First-principles data

Q: What does PBE+U give for Cd1 Co1 F6 Fe1 in #15?
A: The net magnetization is 0.78 μB per atom.

Q: What does SCAN give for beta-MnO2 in P42/mnm?
A: The net magnetization is 0.00 μB per atom.

Q: What does PBE give for Co1 Cu2 In2 Ni1 in #187 (keeping the NiAgCu2In2 lattice)?
A: The net magnetization is 0.16 μB per atom.

Task: estimate the PBE result for Be2 Co1 Mn1 in #225.
Answer: net magnetization 0.75 μB per atom

Task: estimate the PBE result for As2 Au1 Cu1 Fe2 in #115.
Answer: net magnetization 0.72 μB per atom

Task: estimate the PBEsol result for Al5 Co3 Cu4 in #35.
Answer: net magnetization 0.18 μB per atom

Q: What does PBE give for Ba2CuTeO6 in I4/mmm?
A: The net magnetization is 0.10 μB per atom.

Task: estimate the PBE+D3(BJ) result for Pt2 Te6 V1 in #12.
Answer: net magnetization 0.22 μB per atom